KAgMgS2 in P2/c, monoclinic by r²SCAN+rVV10 => nearest-neighbour bond length d(Ag–S) 2.35 Å, nearest-neighbour bond length d(Mg–S) 2.46 Å, nearest-neighbour bond length d(K–S) 3.31 Å
La4Pd12Zn in Im-3m, cubic by r2SCAN => nearest-neighbour bond length d(Pd–Zn) 2.48 Å, closest Pd–Pd contact distance 2.81 Å, nearest-neighbour bond length d(La–Pd) 3.04 Å
Ru2TaIn in Fm-3m by r2SCAN => nearest-neighbour bond length d(Ru–In) 2.74 Å, nearest-neighbour bond length d(Ru–Ta) 2.74 Å
HfCo4Au in F-43m, cubic by r2SCAN => closest Co–Co contact distance 2.40 Å, nearest-neighbour bond length d(Co–Au) 2.83 Å, nearest-neighbour bond length d(Hf–Co) 2.83 Å
CsIrF6 in R-3, rhombohedral by r2SCAN => nearest-neighbour bond length d(Ir–F) 1.89 Å, nearest-neighbour bond length d(Cs–F) 3.11 Å
CuIrO4 in I41md, tetragonal by r2SCAN => nearest-neighbour bond length d(Ir–O) 1.91 Å, nearest-neighbour bond length d(Cu–O) 1.92 Å
SrSn2Se3 in Immm, orthorhombic by r²SCAN+rVV10 => nearest-neighbour bond length d(Sn–Se) 3.02 Å, nearest-neighbour bond length d(Sr–Se) 3.04 Å
Ti2FeRhSb2 in R3m, rhombohedral by r2SCAN => nearest-neighbour bond length d(Fe–Sb) 2.55 Å, nearest-neighbour bond length d(Ti–Fe) 2.59 Å, nearest-neighbour bond length d(Ti–Rh) 2.61 Å
Ra2NdCu2NbO8 in P4/mmm by r2SCAN => nearest-neighbour bond length d(Nb–O) 1.96 Å, nearest-neighbour bond length d(Cu–O) 2.00 Å, nearest-neighbour bond length d(Nd–O) 2.50 Å, nearest-neighbour bond length d(Ra–O) 2.85 Å
CeRh in Cmcm, orthorhombic by r2SCAN => nearest-neighbour bond length d(Ce–Rh) 2.78 Å
Zr4Co3Cu in Pmm2, orthorhombic by r2SCAN => nearest-neighbour bond length d(Co–Cu) 2.60 Å, nearest-neighbour bond length d(Zr–Co) 2.61 Å
CoTi(SO4)3 in Cc by r²SCAN+U => nearest-neighbour bond length d(S–O) 1.44 Å, nearest-neighbour bond length d(Ti–O) 1.93 Å, nearest-neighbour bond length d(Co–O) 2.06 Å
Li2Ni3Ge2 in R-3m, rhombohedral by r2SCAN => nearest-neighbour bond length d(Ni–Ge) 2.32 Å, closest Ni–Ni contact distance 2.53 Å, closest Li–Li contact distance 2.60 Å
BaPt2Zn3 in C2/m by r2SCAN => nearest-neighbour bond length d(Pt–Zn) 2.50 Å, nearest-neighbour bond length d(Ba–Pt) 3.31 Å
KHgAlBr4 in Imma by r²SCAN+rVV10 => nearest-neighbour bond length d(Al–Br) 2.29 Å, nearest-neighbour bond length d(K–Br) 3.28 Å, nearest-neighbour bond length d(Hg–Br) 3.51 Å
CaFe2(PO4)2(OH) in Pbam, orthorhombic by r²SCAN+U => nearest-neighbour bond length d(H–O) 0.98 Å, nearest-neighbour bond length d(P–O) 1.50 Å, nearest-neighbour bond length d(Fe–O) 1.93 Å, nearest-neighbour bond length d(Ca–O) 2.33 Å
Cs2ScPuBr6 in Fm-3m, cubic by r²SCAN+rVV10 => nearest-neighbour bond length d(Sc–Br) 2.70 Å, nearest-neighbour bond length d(Pu–Br) 2.92 Å, nearest-neighbour bond length d(Cs–Br) 3.97 Å
MnAu6In2 in P42/mnm by r2SCAN => nearest-neighbour bond length d(Mn–Au) 2.80 Å, nearest-neighbour bond length d(Au–In) 2.86 Å
Ti3FePd12 in P4/mmm by r2SCAN => nearest-neighbour bond length d(Ti–Pd) 2.69 Å, closest Pd–Pd contact distance 2.74 Å, nearest-neighbour bond length d(Fe–Pd) 2.75 Å
AgAu5 in P-62m, hexagonal by r2SCAN => nearest-neighbour bond length d(Ag–Au) 2.89 Å, closest Au–Au contact distance 2.89 Å
CuTi4N3 in P63/mmc, hexagonal by r2SCAN => nearest-neighbour bond length d(Ti–N) 2.06 Å, nearest-neighbour bond length d(Cu–Ti) 2.71 Å
C9H8N2O6 in P-1, triclinic by r²SCAN+rVV10 => nearest-neighbour bond length d(H–O) 0.99 Å, nearest-neighbour bond length d(H–N) 1.02 Å, nearest-neighbour bond length d(C–H) 1.08 Å, nearest-neighbour bond length d(O–N) 1.22 Å, nearest-neighbour bond length d(C–O) 1.23 Å, closest C–C contact distance 1.38 Å
Ra2H2S in P-3m1, trigonal by r²SCAN+rVV10 => nearest-neighbour bond length d(Ra–H) 2.80 Å, nearest-neighbour bond length d(Ra–S) 3.28 Å
La2Pt12Ga7 in P-6, hexagonal by r2SCAN => nearest-neighbour bond length d(Pt–Ga) 2.46 Å, nearest-neighbour bond length d(La–Pt) 3.18 Å
BaSrMgAsP in Cmc21, orthorhombic by r²SCAN+rVV10 => nearest-neighbour bond length d(Mg–As) 2.66 Å, nearest-neighbour bond length d(Mg–P) 2.74 Å, nearest-neighbour bond length d(Sr–As) 3.03 Å, nearest-neighbour bond length d(Ba–As) 3.18 Å
La3Al2Ge2 in C2/m, monoclinic by r2SCAN => nearest-neighbour bond length d(Al–Ge) 2.48 Å, nearest-neighbour bond length d(La–Ge) 3.13 Å
Na5Dy4Si4O16F in I-4, tetragonal by r2SCAN => nearest-neighbour bond length d(Si–O) 1.62 Å, nearest-neighbour bond length d(Dy–O) 2.26 Å, nearest-neighbour bond length d(Na–O) 2.33 Å, nearest-neighbour bond length d(Dy–F) 2.49 Å
Zr3Ni2CuAl3 in P-62m, hexagonal by r2SCAN => nearest-neighbour bond length d(Cu–Al) 2.47 Å, nearest-neighbour bond length d(Ni–Al) 2.61 Å, nearest-neighbour bond length d(Zr–Ni) 2.73 Å
C2HO2Cl3 in P21/c, monoclinic by r²SCAN+rVV10 => nearest-neighbour bond length d(H–O) 1.01 Å, nearest-neighbour bond length d(C–O) 1.22 Å, closest C–C contact distance 1.55 Å, nearest-neighbour bond length d(C–Cl) 1.76 Å
Sr2MgPt4Ge3 in P-4m2, tetragonal by r2SCAN => nearest-neighbour bond length d(Pt–Ge) 2.50 Å, nearest-neighbour bond length d(Mg–Pt) 2.61 Å, nearest-neighbour bond length d(Sr–Pt) 3.33 Å
ZrSeSI2 in P-1, triclinic by r²SCAN+rVV10 => nearest-neighbour bond length d(Se–S) 2.20 Å, nearest-neighbour bond length d(Zr–S) 2.58 Å, nearest-neighbour bond length d(Zr–I) 2.94 Å
WPd2Pt2 in C2/m by r2SCAN => closest Pd–Pd contact distance 2.71 Å, nearest-neighbour bond length d(W–Pt) 2.71 Å